Calculated properties

We ran DFT-r2SCAN on Sn6S5Te [No. 12] and found that its ρ is 5.309 g/cm3, its avg. NN distance r_NN is 2.794 Å, its a-axis lattice constant is 7.156 Å, its lattice constant b is 12.85 Å, its lattice constant c is 7.258 Å and its interaxial angle β in the conventional cell is 110.3 degrees.